With LC-ωPBE-D3(BJ)/SMD//B3LYP-D4, we obtain for the aqueous cleavage of the Si-N bond of Si(NH2)3-NH2 (a cluster model of silicon nitride) by water (helped by H3PO4) (3 further explicit waters, etchant at 1 mol/L, an alternative to the lowest path found, associative path) (remark: this method missed its lab check; ωB97M-V's Si-N barriers are far below those from measured etch rates) an effective activation Gibbs energy at 25 °C (maximum rise above the lowest preceding minimum, reactants included) of 39.8 kJ mol⁻¹.
Calculations on the aqueous cleavage of the Si-H bond of SiH(SiH3)2-H (a cluster model of silicon) by water (3 further explicit waters, in pure water, an alternative to the lowest path found, direct path with no adduct) with DLPNO-CCSD(T)/CBS//B3LYP-D4 plus ωB97M-V/SMD solvation (remark: this method missed its lab check) yield an effective activation Gibbs energy at 25 °C (maximum rise above the lowest preceding minimum, reactants included) of 146.1 kJ mol⁻¹.
With ωB97M-V/C-PCM//B3LYP-D4, we obtain for aqueous-phase Ge-O bond scission by HF in the SiGe oxide model cluster Ge(OH)2F-OSiH3 (3 further explicit waters, etchant at 1 mol/L, an alternative to the lowest path found, associative path) (remark: this method missed its lab check) an effective activation Gibbs energy at 25 °C (maximum rise above the lowest preceding minimum, reactants included) of 30.1 kJ mol⁻¹.
Calculations on the aqueous cleavage of the Si-C bond of Si(OH)3-CH2SiH3 (a cluster model of SiC or SiCO) by water (helped by ethylenediamine) (3 further explicit waters, etchant at 1 mol/L, associative path) with LC-ωPBE-D3(BJ)/SMD//B3LYP-D4 (remark: this method missed its lab check) yield an effective activation Gibbs energy at 25 °C (maximum rise above the lowest preceding minimum, reactants included) of 129.1 kJ mol⁻¹ and a log₁₀(k_TST/s⁻¹) per bond (25 °C, [etchant] = 1 M) of -9.8.
Calculations on the aqueous cleavage of the Si-Si bond of Si(OH)F-Si on an edge of a ten-atom cage cut from silicon and capped with H, as on a (100) face (a cluster model of silicon) by F⁻ (3 further explicit waters, etchant at 1 mol/L, associative path) with ωB97M-V/C-PCM//B3LYP-D4 (remark: this method missed its lab check) yield an effective activation Gibbs energy at 25 °C (maximum rise above the lowest preceding minimum, reactants included) of 21.7 kJ mol⁻¹ and a log₁₀(k_TST/s⁻¹) per bond (25 °C, [etchant] = 1 M) of 9.0.
With r²SCAN-D4/SMD//B3LYP-D4, we obtain for the oxidation reaction of Ge(SiH3)(OH)2-SiH3 (cluster representation of SiGe) at its Ge–Si bond with the aqueous H2O2/F⁻ system (3 further explicit waters, etchant at 1 mol/L, its parts already together, multistep oxidation) (remark: this method missed its lab check; ωB97M-V's barriers for Ge and SiGe are far above those from measured etch rates) an effective activation Gibbs energy at 25 °C (maximum rise above the lowest preceding minimum, reactants included) of 55.9 kJ mol⁻¹ and a lg(k/s⁻¹) per bond from Eyring theory at 25 °C and c(preassociated etchant) = 1 mol/L of 3.0.
With r²SCAN-D4/SMD//B3LYP-D4, we obtain for the aqueous cleavage of the Si-C bond of Si(OH)F2-CH3 (a cluster model of a low-k organosilicate) by acid hydrolysis with H3O⁺ (3 further explicit waters, etchant at 1 mol/L, associative path) (remark: this method missed its lab check; probably too high, as the hydronium must stay beside the bond) an effective activation Gibbs energy at 25 °C (maximum rise above the lowest preceding minimum, reactants included) of 171.3 kJ mol⁻¹ and a log₁₀(k_TST/s⁻¹) per bond (25 °C, [etchant] = 1 M) of -17.2.
With ωB97M-V/SMD//B3LYP-D4, we obtain for acid hydrolysis of the Si–O bond in the SiO2 cluster model Si(OH)3-OSi(OH)3 by aqueous H3O⁺ (1 further explicit water, etchant at 1 mol/L, associative path) (remark: this method missed its lab check; with so few waters the separated reactants lie too high, so the etchant seems too reactive) an effective activation Gibbs energy at 25 °C (maximum rise above the lowest preceding minimum, reactants included) of 83.0 kJ mol⁻¹, a log₁₀(k_TST/s⁻¹) per bond (25 °C, [etchant] = 1 M) of -1.8 and an Eyring log(k2/M⁻¹ s⁻¹) per bond at 25 °C and infinite dilution of -1.8.
With DLPNO-CCSD(T)/CBS//B3LYP-D4 plus ωB97M-V/SMD solvation, we obtain for the aqueous cleavage of the Si-N bond of Si(NHSiH3)2(OH)-NHSiH3 (a cluster model of silicon nitride) by water (3 further explicit waters, in pure water, an alternative to the lowest path found, associative path) (remark: this method missed its lab check; ωB97M-V's Si-N barriers are far below those from measured etch rates) an effective activation Gibbs energy at 25 °C (maximum rise above the lowest preceding minimum, reactants included) of 119.6 kJ mol⁻¹.
With r²SCAN-D4/SMD//B3LYP-D4, we obtain for the etch reaction in which H3PO4 in water breaks the Zn-O bond of Zn(OH)(H2O)2-OIn(OH)2(H2O) (a cluster mimicking IGZO, ITO or another oxide of In, Ga, Zn or Sn) (3 further explicit waters, etchant at 1 mol/L, an alternative to the lowest path found, a path on which the metal first binds the new group) (remark: this method missed its lab check; the metal has fewer neighbors than in many solids, so may react far more easily than its film; the metal may hold too few waters; ωB97M-V's barriers on metals are below measured ones; forms with a further bridge, which can be much lower, were left out) an effective activation Gibbs energy at 25 °C (maximum rise above the lowest preceding minimum, reactants included) of 32.1 kJ mol⁻¹.
Calculations on the aqueous cleavage of the Ge-Si bond of Ge(OSiH3)3-SiH3 (a cluster model of SiGe under its native oxide) by F⁻ (3 further explicit waters, etchant at 1 mol/L, associative path) with LC-ωPBE-D3(BJ)/SMD//B3LYP-D4 (remark: this method missed its lab check; B3LYP-D4 and ωB97M-V disagree, so the saddle may be misplaced; ωB97M-V's barriers for Ge and SiGe are far above those from measured etch rates) yield an effective activation Gibbs energy at 25 °C (maximum rise above the lowest preceding minimum, reactants included) of 181.5 kJ mol⁻¹ and a log₁₀(k_TST/s⁻¹) per bond (25 °C, [etchant] = 1 M) of -19.0.
Calculations on Si–Br bond rupture by F⁻(aq) in the post-halogen-etch silicon model cluster SiH2(SiH3)–Br (3 further explicit waters, etchant at 1 mol/L, associative path) with PBE0-D3(BJ)/SMD//B3LYP-D4 (remark: this method missed its lab check; rough, as its top isn't a saddle) yield an effective activation Gibbs energy at 25 °C (maximum rise above the lowest preceding minimum, reactants included) of 34.9 kJ mol⁻¹ and a log₁₀(k_TST/s⁻¹) per bond (25 °C, [etchant] = 1 M) of 6.7.